Simulation summary

| formula | symmetry | system | theory | result | expt. |
|---|---|---|---|---|---|
| GaNaP | C2/m | - | r2SCAN meta-GGA | total magnetic moment per atom 0.00 μB/atom | - |
| CrHfSi | Pnma | spin-paired calculation | r2SCAN meta-GGA | incompressibility 188 GPa | - |
| BaCr2O4 | Pmmn | - | HSE06 hybrid DFT | calculated lowest direct bandgap 4.11 eV; density ρ 5.42 g cm⁻³; E_hull (compound itself excluded from the hull) -82 meV atom⁻¹ | BaCr2O4 (orthorhombic): density = 4.9 g/cm³ |
| MnSn | P4/nmm | double counting: fixed, bands: r2scan, kelvin: 600 | r2SCAN+DMFT at 600 K with a fixed double counting, paramagnetic | band gap of the paramagnetic state from DMFT 0.0 eV; long-lived local magnetic moment (DMFT) 3.37 μ_B; maximum root-mean-square z component of the instantaneous local moment in DMFT 3.55 μ_B | - |
| MgRh2Sn | Fm-3m | (111) face | r2SCAN meta-GGA | specific surface energy 1.61 J/m2 | - |
| ScHf4NbSi4 | P4/m | (210) surface | r2SCAN meta-GGA | electron work function 3.86 eV | - |
| BeCuGaSe3 | Cm | - | r2SCAN meta-GGA | E_f -0.67 eV per atom | - |
| Au7Pd5 | C2/m | (100) face | r2SCAN meta-GGA | specific surface energy 1.31 J/m2 | - |